Simulation summary

compound, space group, case, method, remark, result, expt.
anhydrite (calcium sulfate), Cmcm, "-2.4% biaxial strain in (001), no Poisson relaxation", AM05, -, hole mass (harmonic mean over directions) 3.109 m_e, -
Ag2Cu2OS, Cmm2, -3% uniaxial strain along [100], DFT (PBE), -, "hole mass (harmonic mean over directions) 0.360 m_e; energy relative to the unstrained cell 1.179 meV/atom; uniaxial stress, positive in tension -0.630 GPa", -
Cs2Sn2Cl3I3, Pmmm, -, DFT (PBE), -, hole mass (harmonic mean over directions) 0.059 m_e, -
ScSbSe2Te, -, two-dimensional crystal, GLLB-SC, -, hole mass (harmonic mean over directions) 0.451 m_e, -
niobium pentoxide (Nb2O5), Pbam, +1% axial strain in the [010] direction, revTPSS, doubtful, hole mass (harmonic mean over directions) 3.849 m_e, -
indium aluminum gallium arsenide (InAlGaAs3), Cm, -, r²SCAN+D3(BJ), -, hole mass (harmonic mean over directions) 0.153 m_e, -
AlPN2, C2/m, -, DFT-LDA, -, hole mass (harmonic mean over directions) 0.961 m_e, -
Cs4RhAuC4, P-3m1, -, DFT (PBE), doubtful, hole mass (harmonic mean over directions) 3.284 m_e, -
yttrium aluminum oxide (YAl3O6), R3, -, mBJ, doubtful, hole mass (harmonic mean over directions) 1.317 m_e, -
AlBN2, R3m, -1% isotropic strain within the (0001) plane, WC, -, hole mass (harmonic mean over directions) 0.693 m_e, -
CuHFCl, R3m, "+2% biaxial strain in (0001), no Poisson relaxation", PBE+D3(BJ), doubtful, hole mass (harmonic mean over directions) 0.873 m_e, -
InGaS2, -, "sheet, +2% biaxial strain in its plane", DFT (PBE), doubtful, hole mass (harmonic mean over directions) 2.862 m_e, -
SnCdO2, P4mm, at 1.5 GPa, DFT (PBE), -, hole mass (harmonic mean over directions) 0.702 m_e, -
Al2SbBi, Pm, "Pm ordering, 44% unlike pairs", DFT (PBEsol), -, hole mass (harmonic mean over directions) 0.072 m_e, -
La3Y3TaNbO14, P1, -, DFT (PBE), -, hole mass (harmonic mean over directions) 1.888 m_e, -
Al2O3, R-3, +2% uniaxial strain along [0001], DFT-LDA, -, hole mass (harmonic mean over directions) 2.091 m_e, -
bismuth aluminum oxide (BiAlO3), I4/mcm, -, DFT-LDA, -, hole mass (harmonic mean over directions) 1.440 m_e, -
tantalum pentoxide (Ta2O5), Pmmn, +2.25% isotropic strain within the (001) plane, vdW-DF, -, hole mass (harmonic mean over directions) 2.269 m_e, -
24R-silicon carbide, -, -, DFT (PBEsol), -, hole mass (harmonic mean over directions) 0.618 m_e, "SiC (alpha, wurtzite, P63mc): hole mass 1 m_e (300 K)"
Zr2SnGeO8, Cmm2, -, rSCAN, -, hole mass (harmonic mean over directions) 1.884 m_e, -
boron nitride (BN), P63/mmc, +1.2% isotropic strain within the (0001) plane, optB88-vdW, doubtful, hole mass (harmonic mean over directions) 1.196 m_e, -
gallium copper indium oxide (GaCu2InO4), P-3m1, -, DFT (PBEsol), doubtful: the gap is so narrow that the bands may be inverted, hole mass (harmonic mean over directions) 2.436 m_e, -
zinc lead tin oxide (ZnPbSn2O6), Cm, -, PW91, doubtful, hole mass (harmonic mean over directions) 1.868 m_e, -
cubic rubidium hexafluorosilicate, -, -0.5% axial strain in the [001] direction, r2SCAN meta-GGA, doubtful, hole mass (harmonic mean over directions) 9.037 m_e, -
thallium cesium scandium fluoride (Tl2CsScF6), I4/m, pressure: 4 GPa, r2SCAN meta-GGA, doubtful, hole mass (harmonic mean over directions) 1.998 m_e, -
tungsten molybdenum oxide (W3MoO8), P-6m2, -, r²SCAN+rVV10, -, hole mass (harmonic mean over directions) 0.498 m_e; shear modulus (Hill average) 66.92 GPa; Young's modulus (Hill average) 168.9 GPa; elastic constant C11 558.5 GPa; elastic constant C12 192.6 GPa, -
beta-Mg3As2, P-3m1, -, PBE+D3(BJ), -, hole mass (harmonic mean over directions) 0.158 m_e, -
SnSiC2, P63mc, +4.5% shear strain between [1-100] and [0001], DFT-LDA, -, hole mass (harmonic mean over directions) 0.479 m_e, -
scandium aluminum nitride (Sc3AlN4), P-43m, "+1.5% [110] uniaxial strain, lateral dimensions fixed", DFT (PBEsol), -, "hole mass (harmonic mean over directions) 2.010 m_e; energy relative to the unstrained cell 2.042 meV/atom; uniaxial stress, positive in tension 3.498 GPa", -
HfSn3O8, P-42m, at 2 GPa, r2SCAN meta-GGA, -, hole mass (harmonic mean over directions) 1.297 m_e, -
Ga2Al2B3As7, I-4m2, +2.4% axial strain in the [100] direction, revTPSS, -, hole mass (harmonic mean over directions) 0.208 m_e, -
MgPb5Se3Te3, P3m1, -, PBE+D3(BJ), -, hole mass (harmonic mean over directions) 0.511 m_e, -